First-principles data

Mn4Pt2Zn2C in P4/mmm, (100) surface by r2SCAN meta-GGA => surface energy σ 1.60 J/m2